low quartz (SiO₂), silicon-site arsenic next to a fluorine interstitial, charge 0, atom: O with 1 Si at 1.65 Å and 1 As at 1.73 Å, 1.7 Å from the defect; r²SCAN ΔSCF (remark: such values missed their lab check); O 1s binding energy shift with respect to the pristine bulk 0.14 eV; initial-state term of ΔE_B(O 1s) (defective minus perfect crystal) 0.66 eV; final-state relaxation contribution to the O 1s BE shift from the perfect-lattice value -0.52 eV
non-crystalline InGaZnO₄, In atom (neighbours O at 2.07, 2.10, 2.30, 2.34 and 2.61 Å; nearest metal Ga at 3.04 Å; 2.12 Å from the defect) with the most spin in its sphere at an O vacancy holding two H (charge +1; as H2; the missing O was bonded to 2 In and 1 Ga; nearest metals In at 2.1 Å, Ga at 2.3 Å, In at 3.0 Å, Ga at 3.7 Å and Ga at 3.8 Å); r2SCAN meta-GGA (remark: not checked against measurements; a learned potential made the glass; it may ionize in a larger cell; this method's Ga and In couplings were 30 to 70% too small in two measured radicals; the isotropic part lacks core polarization; this form is never the stable one in HSE06); Fermi contact term for ¹¹⁵In 5879 MHz; ¹¹⁵In A-tensor principal value (smallest by absolute value) 5804 MHz; A_mid(¹¹⁵In) (hyperfine principal value of intermediate magnitude) 5807 MHz; ¹¹⁵In hyperfine coupling tensor principal component (largest in magnitude) 6027 MHz
diamond cubic Si (Fd-3m), Ge on Si's site next to N on Si's site, charge 0, spin 1/2, about C3v symmetry; PBEsol on HSE06 geometries (remark: sensitive to the k-mesh); N↑ − N↓ summed over all Ge atoms 0.36 electrons; N↑ − N↓ summed over all N atoms 0.06 electrons; N↑ − N↓ summed over all Si atoms 0.57 electrons
monoclinic HfO₂ (P2₁/c), oxygen-site sulfur next to hafnium-site silicon, charge 0, at a 4-fold site of O, C1 symmetry, atom: the defect's Si, with 4 O and 1 S as neighbours; r2SCAN meta-GGA; ω_E (stiffest axis, all other atoms clamped) 591 cm⁻¹; Einstein wavenumber along the intermediate principal axis (all other atoms fixed) 535 cm⁻¹; single-atom vibrational frequency in the softest direction with all other atoms frozen 438 cm⁻¹